DFT results

## alpha-tin monoxide, uniaxially strained by -3% along [110]
r²SCAN+D3(BJ) results
cell parameter a: 3.740 Å
unit cell dimension c: 4.833 Å
D_calc: 6.622 g cm⁻³
⟨dNN⟩: 2.203 Å
shortest bond length from O to its first coordination sphere: 2.203 Å
longest O bond length in the first coordination shell: 2.203 Å
measured: unstrained SnO (tetragonal, P4/nmm): a = 3.802, c = 4.836 Å, density = 6.45 g/cm³ (298 K)

## Mo5HfGe2 [P-4m2]
PBEsol+DMFT results
largest long-lived d-shell local moment in the paramagnetic state: 0.114 μ_B
largest unscreened (instantaneous) d-shell local moment: 1.755 μ_B
mass enhancement m*/m: 1.100

## SnMg4S3Se2 [Imm2]
r²SCAN results
hole effective mass (harmonic mean over directions): 0.265 m0
GH: 40.83 GPa
Hill Young's modulus EH: 102.0 GPa
Poisson's ratio (Voigt–Reuss–Hill average): 0.249
aggregate compressional wave velocity VP: 5.640 km s⁻¹

## Cd3MgS2Se2 [R-3m]
r²SCAN results
remark: without LO-TO splitting
highest phonon wavenumber at q = 0 (without LO–TO splitting): 296 cm⁻¹

## Ga2NbTa3B2 [Cm]
PET-OMat-S (machine-learned potential) results
GH: 95.26 GPa
Hill Young's modulus EH: 239.5 GPa
highest Γ-point phonon frequency of the simulation cell: 691.5 cm⁻¹
formation energy referenced to the R3m phases of Ta2GaB and Nb2GaB: 1.633 meV atom⁻¹
Poisson's ratio (Voigt–Reuss–Hill average): 0.257
aggregate compressional wave velocity VP: 5.186 km s⁻¹

## Ga7InSe6S2 [P3m1], uniaxially strained by +1% along [11-20]
MACE-MPA-0+D3(BJ) (machine-learned potential) results
minimum optical phonon frequency ω_min at the Γ point (imaginary modes negative): 10.60 cm⁻¹

## Al4Ti2Y [I4/mmm]
GGA-PBEsol results
incompressibility: 100 GPa

## cesium tin bromide (CsSnBr3) [I4/mcm]
PBEsol0 results
remark: without LO-TO splitting
highest phonon wavenumber at q = 0 (without LO–TO splitting): 156 cm⁻¹